First-principles data

formula & case & theory & result \\
\hline
entrance-channel complex of the gas-phase W(OH)Cl4 + H2O → W(OH)2Cl3 + HCl protolysis & doublet & ωB97X-D3(BJ) & r(H–Cl) for the bond made in the reaction 2.62 Å; MBO of the H–Cl bond that forms in the reaction 0.00 \\
transition state of the gas-phase silylation Co(tmeda)Cl2 + SiHCl3 → Co(SiCl3)(tmeda)Cl + HCl & quartet path; tmeda: tetramethylethylenediamine & ωB97X-D3(BJ) & interatomic distance R(H-Cl) of the incipient bond 1.35 Å; H–Cl Mayer bond order (forming bond) 0.76 \\
transition state for the gas-phase protolysis reaction Mo(CH$_3$O)$_2$Cl$_3$ + CH$_3$OH → Mo(CH$_3$O)$_3$Cl$_2$ + HCl & on the S = 1/2 spin surface & ωB97X-D3(BJ) & interatomic distance R(H-Cl) of the incipient bond 1.35 Å; H–Cl Mayer bond order (forming bond) 0.80 \\
gas-phase protolysis transition state [Ti(CH$_3$)Cl$_3$···(CH$_3$)$_3$CNH$_2$]‡ leading to Ti((CH$_3$)$_3$CNH)(CH$_3$)Cl$_2$ + HCl & on the S = 0 spin surface & ωB97X-D3(BJ) & interatomic distance R(H-Cl) of the incipient bond 1.46 Å; H–Cl Mayer bond order (forming bond) 0.68 \\
the reactant complex of the gas-phase protolysis ZnCl2 + (CH3)2NNH2 → Zn(CH3N(CH3)NH)Cl + HCl & singlet & ωB97X-D3(BJ) & r(H–Cl) for the bond made in the reaction 2.58 Å; MBO of the H–Cl bond that forms in the reaction 0.05 \\